First-principles data

Cs2AgZrF8 [P4/m] by r2SCAN => largest atomic moment 0.53 μB, magnetisation 0.00 T, lead of parallel spins over the best other order -9 meV per magnetic atom